First-principles data

According to rev-vdW-DF2, hexagonal MoBr3 [P6_3/mcm, No. 193] (remark: has imaginary modes; open d shells are described poorly without a U) has a closest Br-Mo contact of 2.590 angstrom and a d_min(Mo-Mo) of 3.038 angstrom.